Calculated properties

Crystal & Symmetry & Functional & Result \\
\hline
CsAsOF4 & P21/c, no. 14 & r²SCAN & nearest neighbours (As–F) 1.76 Å; nearest neighbours (As–O) 1.80 Å; nearest neighbours (Cs–F) 3.04 Å \\
Ba2CrPuO6 & Fm-3m, no. 225 & r²SCAN+U & nearest neighbours (Cr–O) 2.01 Å; nearest neighbours (Pu–O) 2.13 Å; nearest neighbours (Ba–O) 2.93 Å \\
Ca3Zn2Ga & P4/mmm & r²SCAN & nearest neighbours (Ca–Zn) 3.15 Å; nearest neighbours (Ca–Ga) 3.16 Å \\
NaAgS5 & P2/c & r²SCAN+rVV10 & nearest neighbours (S–S) 2.06 Å; nearest neighbours (Ag–S) 2.40 Å; nearest neighbours (Na–S) 2.78 Å \\
Fr2CuF6 & I4/mmm & r²SCAN & nearest neighbours (Cu–F) 1.76 Å; nearest neighbours (Fr–F) 3.24 Å \\
La2Zn2Ge & C2/m, no. 12 & r²SCAN & nearest neighbours (Zn–Ge) 2.57 Å; nearest neighbours (La–Zn) 3.13 Å \\
Co3Ni2Ir2 & C2/m & r²SCAN & nearest neighbours (Co–Ir) 2.52 Å; nearest neighbours (Co–Ni) 2.52 Å; nearest neighbours (Co–Co) 2.54 Å \\
TlHSeO3 & P-1 & r²SCAN & nearest neighbours (H–O) 1.00 Å; nearest neighbours (Se–O) 1.67 Å; nearest neighbours (Tl–O) 2.75 Å \\
ZrIrIn5 & P4/mmm, no. 123 & r²SCAN & nearest neighbours (Ir–In) 2.73 Å; nearest neighbours (In–In) 3.00 Å; nearest neighbours (Zr–In) 3.14 Å \\
TiMnIrSn & F-43m, no. 216 & r²SCAN & nearest neighbours (Mn–Sn) 2.74 Å; nearest neighbours (Ti–Ir) 2.74 Å \\
LaPd2Ga & Pnma, no. 62 & r²SCAN & nearest neighbours (Pd–Ga) 2.58 Å; nearest neighbours (La–Pd) 3.07 Å \\
Sr4Mg3Al5 & P63/mmc, no. 194 & r²SCAN & nearest neighbours (Al–Al) 2.78 Å; nearest neighbours (Mg–Mg) 3.03 Å; nearest neighbours (Sr–Al) 3.41 Å \\
LiBaNpF8 & I-4, no. 82 & r²SCAN & nearest neighbours (Li–F) 1.90 Å; nearest neighbours (Np–F) 2.18 Å; nearest neighbours (Ba–F) 2.58 Å \\
Ca2IrPtAl4 & Amm2, no. 38 & r²SCAN & nearest neighbours (Ir–Al) 2.51 Å; nearest neighbours (Pt–Al) 2.55 Å; nearest neighbours (Ca–Ir) 2.89 Å; nearest neighbours (Ca–Pt) 2.91 Å \\
Pd3Cu2Zn & P4/mmm, no. 123 & r²SCAN & nearest neighbours (Pd–Cu) 2.57 Å; nearest neighbours (Pd–Zn) 2.60 Å \\
Ba6TeSe3Cl2 & C2/m, no. 12 & r²SCAN+rVV10 & nearest neighbours (Ba–Se) 3.21 Å; nearest neighbours (Ba–Cl) 3.33 Å; nearest neighbours (Ba–Te) 3.38 Å \\
Sr4Pt2Au & R-3m & r²SCAN & nearest neighbours (Sr–Pt) 3.18 Å; nearest neighbours (Sr–Au) 3.21 Å \\
Ba2CuGa3Sn4 & P-4m2, no. 115 & r²SCAN & nearest neighbours (Ga–Sn) 2.71 Å; nearest neighbours (Cu–Sn) 2.78 Å; nearest neighbours (Ba–Cu) 3.54 Å \\
CoPdAs6 & C2/m, no. 12 & r²SCAN & nearest neighbours (Co–As) 2.34 Å; nearest neighbours (Pd–As) 2.47 Å \\
C10H4ClMnO4S & P-1 & r²SCAN+rVV10 & nearest neighbours (H–C) 1.08 Å; nearest neighbours (C–O) 1.14 Å; nearest neighbours (C–C) 1.38 Å; nearest neighbours (C–Cl) 1.74 Å; nearest neighbours (C–S) 1.78 Å; nearest neighbours (Mn–C) 1.79 Å \\
Ca2NiFeN2 & Pmmm, no. 47 & r²SCAN & nearest neighbours (Ni–N) 1.77 Å; nearest neighbours (Fe–N) 1.82 Å; nearest neighbours (Ca–N) 2.51 Å \\
Rb3Mn4F12 & Im-3m, no. 229 & r²SCAN+U & nearest neighbours (Mn–F) 2.08 Å; nearest neighbours (Rb–F) 2.88 Å \\
Rh3InAl2 & P4/mmm, no. 123 & r²SCAN & nearest neighbours (Rh–Al) 2.55 Å; nearest neighbours (Rh–In) 2.82 Å \\
Na3BiCl6 & R-3 & r²SCAN+rVV10 & nearest neighbours (Bi–Cl) 2.71 Å; nearest neighbours (Na–Cl) 2.72 Å \\